r2SCAN gives W₃Ti (Fm3̄m, cubic) a mean atomic volume of 15.8 Å3/atom. r2SCAN predicts that VRh₂Ge (I4/mmm, tetragonal) (remark: the magnetic order is undecided) has a magnetic moment of 0.35 μB per atom. evGW0 predicts that Hf₂ON₂ (Cmc2₁, orthorhombic) has a computed energy gap of 4.93 eV. r2SCAN gives ordered Na₀.₅Li₁.₅HgO₂ (C222, orthorhombic) a crystallographic density Dx of 5.37 g/cm^3, a decomposition energy (negative if stable) of 44 meV per atom and an E_coh of 3.18 eV atom⁻¹. r²SCAN+rVV10 gives WIr₂O₇ (P2₁, monoclinic) (remark: the magnetic order is undecided) a magnetic moment of 0.01 μB per atom. r2SCAN predicts that MgSc2GaZrN5 (P3m1) has a computed energy gap of 1.32 eV. spin-polarised G0W0 from HSE06 gives Ni4AlGeO8 (R3m) (start: HSE06) an energy of the lowest unoccupied d state relative to the CBM (G0W0 on HSE06) of 0.00 eV. r2SCAN predicts that ZnBeMo2N4 (P3m1) has a magnetic moment of 0.00 μB per atom. r2SCAN gives Sc₄Si (Pbcm, orthorhombic) a crystallographic density Dx of 3.03 g/cm^3, a decomposition energy (negative if stable) of 106 meV per atom, an E_coh of 4.48 eV atom⁻¹ and an electronic DOS g(EF) of 0.66 per eV per atom. r2SCAN gives BaTeO₆S (P4̄2₁m, tetragonal) a mean atomic volume of 16.9 Å3/atom. derived from the RPA on the volume (on r²SCAN's orbitals) gives BeSi2O5 (Aem2) a density (RPA) of 2.60 g/cm^3. r2SCAN gives Nb₄HfC₅ (I4/m, tetragonal) a shear modulus μ of 211 GPa and a Young's modulus of 512 GPa. PET-MAD, harmonic, on a structure that the potential relaxed and DFT didn't predicts that MoMgO (P4/nmm, tetragonal) has a lowest Γ-point optical phonon frequency from a machine-learned potential (negative if imaginary) of 15 1/cm, a highest Γ-point phonon frequency without LO-TO splitting (machine-learning potential) of 762 1/cm, a lowest cell-doubling zone-boundary phonon frequency (MLIP, imaginary modes shown as negative) of 7 1/cm, a largest imaginary phonon frequency from a machine-learning potential (given as negative, 0 if none) of 0 1/cm, a phonon ω_max (MLIP) of 762 1/cm and a first moment of the normalised phonon DOS from a machine-learned potential of 304 1/cm. r²SCAN+rVV10 predicts that Nb₂CrLi₂S₆ (P3̄m1, trigonal) has an energy gain of the most stable spin configuration, collinear or otherwise, over ferromagnetic alignment of 40 meV per magnetic atom. G0W0 from HSE06 predicts that Ni₄BaO₈ (R3̄m, rhombohedral) has a minimum direct quasiparticle gap within a single spin channel (G_0W_0, HSE06 starting point) of 2.02 eV, a spin splitting of the conduction band edge (HSE06+G0W0) of 0.00 eV, an Eg (G0W0/HSE06) of 2.02 eV and a VBM spin splitting (G0W0, HSE06 starting point) of 0.00 eV. r2SCAN gives Ag₂Y₂CaO₅ (Immm, orthorhombic) a ΔHf of -2.50 eV atom⁻¹. r²SCAN+rVV10 gives ordered Hg₀.₄Cd₀.₆Se₀.₂S₀.₈ (I4̄m2, tetragonal) a magnetic moment of 0.00 μB per atom. r2SCAN predicts that MoPt₂O₇ (P1̄, triclinic) has a magnetic moment of 0.00 μB per atom. r2SCAN gives β-B₆O a magnetic moment of 0.00 μB per atom. r2SCAN predicts that Au₂Mo₄Ca (Pmma, orthorhombic) has a ΔHf of -0.12 eV atom⁻¹. r2SCAN predicts that In₃O₅ (P1̄, triclinic) has a highest magnetic moment on any atom of 0.57 Bohr magnetons, a magnetisation μ0M of 0.00 T and an energy change from FM to the most stable non-FM ordering of -5 meV per magnetic atom. r2SCAN predicts that Zn₂OS (I4̄2d, tetragonal) has a ΔHf of -1.24 eV atom⁻¹. r²SCAN+rVV10 predicts that Hg₃As₄O₁₂Br₂ (P1̄, triclinic) has a ΔHf of -1.08 eV atom⁻¹. r2SCAN predicts that Ga₅ScAs (P1, triclinic) has a crystallographic density Dx of 5.51 g/cm^3, a decomposition energy (negative if stable) of 123 meV per atom, an E_coh of 3.35 eV atom⁻¹ and an electronic DOS g(EF) of 0.28 per eV per atom. r2SCAN gives Al₈Fe₄Sc (I4/mmm, tetragonal) (remark: not an altermagnet) a degree of spin polarisation of a current flowing in the best direction of 0.00 %, a max. AM spin splitting of 0.00 eV and an average altermagnetic spin splitting of 0.000 eV. r2SCAN gives Fe₆Mg₇LiTe₁₄ (P3̄, trigonal) a shear modulus μ of 18 GPa and a Young's modulus of 49 GPa. r²SCAN+rVV10 predicts that WFe₂Cu₂S₅ (Cmcm, orthorhombic) has a crystallographic density Dx of 5.92 g/cm^3, a decomposition energy (negative if stable) of 238 meV per atom, an E_coh of 4.55 eV atom⁻¹ and an electronic DOS g(EF) of 0.36 per eV per atom. r²SCAN+rVV10 gives ZrAsF (P3̄m1, trigonal) a magnetic moment of 0.00 μB per atom. r²SCAN+rVV10 gives LaGaBr6 (P2/c) (no spin) a mean atomic volume of 33.8 Å3/atom. r²SCAN+rVV10 predicts that Cu₂SrF₆ (C2/c, monoclinic) has a magnetic moment of 0.00 μB per atom. r²SCAN+rVV10 gives VSc₂Te₅ (C2/c, monoclinic) a computed minimum direct energy gap of 0.77 eV. r2SCAN gives V₃NbS₈ (Cm, monoclinic) a B0 of 30 GPa.